Q: What does HSE06 at r2SCAN's lattice give for a C interstitial adjacent to a Ti dopant on a Si site (Cᵢ–Ti_Si) in 4H-silicon carbide (4H polytype, charge -2, Cs symmetry, local vibrational mode: the highest of 2, mainly a stretch of C-C)?
A: The ω_harm is 1365 1/cm.

Task: estimate the HSE06 ΔSCF result for a Si atom (bonded to 3 O at 1.61 to 1.64 Å and 1 Si at 2.41 Å; 1.2 Å from the defect's centre; 3.3 Å into the amorphous SiO2 from the interface) at an O vacancy (charge 0; 2.7 Å into the amorphous SiO2 from the interface) in a stack of SiO2 on Si0.75Ge0.25(001) strained to Si (remark: atoms' shifts narrowly missed their lab check; one small model of the interface; the alloy is an ordered stand-in; the frozen core made Si's shifts 12% too large in test molecules; includes this model's interface dipole).
Answer: Si 2p CLS vs. the mean BE in the defect-free Si₀.₇₅Ge₀.₂₅ interior 3.13 eV

Task: estimate the PBEsol on r2SCAN+rVV10 geometries result for the 8-formula-unit SrTiO₃ perovskite supercell with 4 Ca substituted for Sr (one special quasirandom structure, (110) film biaxially strained by 0%, Pm phase, pseudocubic a ≤ b) (remark: not checked against measurements; for one orientation of the dopants).
Answer: average Born effective charge of Ti along the a axis 6.84 e, mean Born charge of titanium in the b direction 5.90 e, Born effective charge along c averaged over all Ti ions 6.82 e, average Born effective charge of O along the a axis -3.12 e, mean Born charge of oxygen in the b direction -2.82 e and Born effective charge along c averaged over all O ions -3.12 e

Task: estimate the r2SCAN+rVV10 on rescaled rev-vdW-DF2 geometries result for Ag in place of one Si atom 3.2 Å below the Si-terminated Mo3Si(110) surface (remark: the same calculation in rev-vdW-DF2 missed its lab check on pure metals).
Answer: Ag_Si defect formation energy with chemical potentials from solid Ag and solid Si 2.73 eV

Q: What does rev-vdW-DF2//r2SCAN+rVV10 give for the reaction HCOOH → CHO2* + H* (by C-H scission) on clean (0001) surface of ruthenium (in-plane cell area 1.01 nm²) (remark: not checked against measurements)?
A: The energy of the adsorbed products relative to the separated reactants, with surface annealing is -1.44 eV.

Task: estimate the transition-state theory on r2SCAN+rVV10 result for one H2 molecule in hydrogenated amorphous silicon carbonitride (SiCN:H) with 39% H (modelled as Si36N22C28H54) (remark: not checked against measurements; the glass is a bond-switching model; uncertain by an order of magnitude or more; a real film may be far more permeable; in some cells what the saddle joins is unconfirmed, or the top is approximate, as no saddle converged).
Answer: lg P at 25 °C (permeability P in mol/(m·s·Pa), dilute permeant, median over 5 cells) -16.1, lg P at 200 °C (permeability P in mol/(m·s·Pa), dilute permeant, median over 5 cells) -14.8 and lg P at 400 °C (permeability P in mol/(m·s·Pa), dilute permeant, median over 5 cells) -14.1

Task: estimate the DD-PBE0 on HSE06 geometries result for Mn on Ga's site in beta-Ga2O3 in C2/m (charge +1, spin 3/2, on the Ga site with 6 O at a mean 2.00 Å, about Cs symmetry, nucleus: Mn with 6 O at 1.87 to 1.97 Å, part of the defect and with the most spin) (remark: transition-metal guests' couplings missed their lab check; the orbital term is left out, and may be large).
Answer: isotropic ⁵⁵Mn HFC a_iso -125 MHz and ⁵⁵Mn anisotropic hyperfine coupling b (A∥ = a + 2b) 3.96 MHz

Q: What does r2SCAN meta-GGA give for a Ga atom (bonded to 5 O at 1.87 to 2.00 Å) in a-In-Ga-O (cation ratio In:Ga = 1:1) (sample 2, generated by quenching, no defect introduced) (remark: such values missed their lab check; a learned potential made the glass)?
A: The ⁷¹Ga quadrupolar coupling constant C_Q is 30.1 MHz and the electric-field-gradient (EFG) asymmetry η is 0.24.

Task: estimate the rev-vdW-DF2 result for B in place of one Si atom 2.1 Å below the Sc-terminated ScSi(010) surface (axes c < a < b) (remark: run without spin, though it may be magnetic).
Answer: Δz of B from the topmost clean-surface atoms (positive outward) -1.87 angstrom, off-centre displacement of the boron atom 0.21 angstrom, nearest B–Si separation 2.18 angstrom, Bader charge on B -1.65 e and max. host atom displacement 0.19 angstrom

Task: estimate the r2SCAN meta-GGA result for an O atom (bonded to 4 In; 2.38 Å from the defect) at an O vacancy holding two H (charge 0; as two H on metals; the missing O was bonded to 4 In; nearest metals In at 2.0 Å, In at 2.2 Å, In at 2.3 Å, In at 2.6 Å and In at 3.7 Å) in amorphous-phase In₂O₃ (remark: such values missed their lab check; a learned potential made the glass).
Answer: ¹⁷O C_Q -2.98 MHz and electric-field-gradient (EFG) asymmetry η 0.44

Q: What does ωB97X-V give for the transition state of the gas-phase protolysis Ni(acac)2 + HCl → Ni(acac)Cl + Hacac (triplet path; Hacac: acetylacetone (enol), acac: acetylacetonate)?
A: The breaking Ni–O bond length is 2.01 angstrom, the MBO of the breaking Ni–O bond is 0.77, the breaking H–Cl bond length is 1.51 angstrom, the MBO of the breaking H–Cl bond is 0.60, the incipient Ni–Cl bond distance is 2.57 angstrom and the Mayer's bond order for the nascent nickel-chlorine bond is 0.37.

Task: estimate the r2SCAN ΔSCF result for an interstitial F atom adjacent to an Al dopant on a Zr site (Fᵢ–Al_Zr) in monoclinic zirconia (charge -2, on the O site with 3 Zr at 2.05 to 2.16 Å, atom: F with 3 Zr at 2.16 to 2.45 Å, 7 O at 2.39 to 2.77 Å and 1 Al at 2.74 Å, part of the defect) (remark: such values missed their lab check, which had only other elements).
Answer: F 1s core-level binding energy shift relative to substitutional F on the O site in charge state +1 -1.80 eV, initial-state F 1s binding-energy shift with respect to the F_O defect with charge +1 -1.65 eV and core-hole screening contribution to the F 1s binding-energy shift with respect to substitutional F_O with charge +1 -0.15 eV

Task: estimate the scalar-relativistic Hartree-Fock result for the isolated neutral Co–Tl diatomic system (spin treatment: unrestricted, state: lowest found) (remark: unlike r2SCAN's).
Answer: number of spin-up minus spin-down electrons with the atoms 1 Å apart 4, number of spin-up minus spin-down electrons with the atoms 1.1 Å apart 4, number of spin-up minus spin-down electrons with the atoms 1.2 Å apart 4, number of spin-up minus spin-down electrons with the atoms 1.3 Å apart 4, number of spin-up minus spin-down electrons with the atoms 1.4 Å apart 4 and number of spin-up minus spin-down electrons with the atoms 1.5 Å apart 4

Task: estimate the HSE06 on r2SCAN+rVV10 geometries result for the (010) 180° DW in polar Pca21-phase HfO₂ (0% a-axis and +3% b-axis strain transverse to the polar axis, tetragonal pattern maintained, polar layers in registry) (remark: not checked against measurements).
Answer: domain wall formation energy per unit area 298 mJ/m²

Q: What does HSE06 hybrid DFT give for a Cr dopant on a Ti site (Cr_Ti) in cubic strontium titanate?
A: The r_min(Cr–O), charge state q = -1 is 1.98 angstrom and the off-center distance of the Cr dopant, charge state -1 is 0.00 angstrom.

Q: What does ωB97X-D3(BJ) give for the transition state of the gas-phase reaction Si(CH3)3(N(CH3)2) + cyclo[OSiH2OSiH2OSiH2OSiH2] → Si(CH3)3(OSiH2OSiH2OSiH2OSiH2N(CH3)2) (singlet path; second reactant: a molecular model of a siloxane ring of four Si; surface modeled: silica)?
A: The breaking Si–N bond length is 1.99 angstrom, the MBO of the breaking Si–N bond is 0.64, the breaking Si–O bond length is 1.92 angstrom, the MBO of the breaking Si–O bond is 0.58, the incipient Si–O bond distance is 1.93 angstrom and the Mayer's bond order for the nascent silicon-oxygen bond is 0.57.

Task: estimate the ωB97X-D3(BJ) result for gas-phase ligand exchange between MoF₅ and Zn(C₂H₅)₂ to form Mo(C₂H₅)F₄ and Zn(C₂H₅)F.
Answer: Mo–F bond distance (reacting bond, first reactant) 1.81 angstrom, Mayer bond order in reactant 1 of the Mo–F bond involved in the reaction 0.96, Mo partial charge in the first reactant (Hirshfeld scheme) 1.08 e, R_Zn–C (reacting bond in reactant 2) 1.96 angstrom, Zn–C Mayer bond order in the second reactant (reacting bond) 0.97 and Hirshfeld charge of the zinc atom in the second reactant 0.48 e

Task: estimate the transition-state theory on rev-vdW-DF2//r2SCAN+rVV10 result for (2,4-dimethylpentadienyl)(ethylcyclopentadienyl)ruthenium adsorbed on a full inhibitor layer of (dimethylamino)trimethylsilane (bound by SiMe3(NMe2) + H* → SiC3H9* + C2H7N; 2.8 per nm²) on amorphous SiO2 with 4.1 OH per nm² (1.45 nm² cell, gas at 10 Pa) (remark: not checked against measurements; one patch of a glass that a learned potential made; the slab has a lower form; with estimated vibrations).
Answer: log₁₀ of the equilibrium fractional surface coverage of the undissociated molecule at 250 °C, reactions excluded -11.3

Q: What does rev-vdW-DF2//r2SCAN+rVV10 give for the reaction O-H* + MoF6 → O-MoF5* + HF on OH- and NH-terminated β-Si₃N₄(0001) (6.0 OH/nm², 6.0 NH/nm²) (in-plane cell area 1.50 nm²) (remark: not checked against measurements; the slab has a lower form)?
A: The reaction energy before product desorption, relative to the separated reactants is -0.22 eV, the overall reaction energy, separated reactants to separated products is -0.13 eV and the product desorption energy is 0.09 eV.

Task: estimate the r2SCAN+rVV10 result for the reaction Al-O + H2 → Al-H + H-O of one molecule with one Al-O bond in vitreous Al₂O₃ (reactant geometry, molecule beside one Al–O bond (1.72 Å) picked for low saddle-point energy, attacked Al bound to 4 O, leaving O shared by 3 Al, angles of 127° and 148° with this bond) (remark: a learned potential made the glass; other bonds change too).
Answer: separation between the Al under attack and the departing O 1.66 angstrom, distance from the molecule-derived attacking H to the attacked Al site 3.18 angstrom, H–H separation between the attacking and transferring atoms of the molecule 0.76 angstrom and distance d(O–H) between the leaving and transferred atoms 2.25 angstrom

Task: estimate the detailed balance with unit sticking on rev-vdW-DF2 result for Ta((CH3)3CN)(N(CH3)2)3 adsorbed on N-terminated ε-TaN(10-11) (remark: this method missed its lab check on binding energies; some starts fell apart, so it may be short-lived).
Answer: log10 k_des(200 °C) in s⁻¹ -19.0, log10 k_des(300 °C) in s⁻¹ -11.8 and log10 k_des(400 °C) in s⁻¹ -6.7

Task: estimate the rev-vdW-DF2 result for N(CH₃)₂-covered Si-terminated C54-TiSi₂(111) (slab cell with a surface area of 1.36 nm²).
Answer: Φ at 3.7 adsorbates per nm² 3.29 eV, mean Bader charge per adsorbate at 3.7 per nm² -0.77 e, Φ at 5.1 adsorbates per nm² 3.27 eV and mean Bader charge per adsorbate at 5.1 per nm² -0.76 e

Task: estimate the HSE06 on r2SCAN geometries result for an O atom (bonded to 2 Ga and 1 Zn at 1.82 to 1.94 Å) in amorphous mixed oxide of indium, gallium and zinc in the atomic proportions 1:3:2 (sample 1, generated by quenching, no defect introduced) (remark: such values missed their lab check; a learned potential made the glass).
Answer: ¹⁷O C_Q 4.55 MHz

Task: estimate the RPBE//rev-vdW-DF2 result for the reaction AlH3(N(CH3)3)* → AlH2(N(CH3)3)* + H* on Al/Ni-terminated NiAl(110) precovered with 2.4 acac per nm² (1.64 nm² cell, acac: acetylacetonate) (remark: the clean surface's cell may differ in width).
Answer: transition-state energy relative to that on the clean surface, both referenced to the gas phase 1.30 eV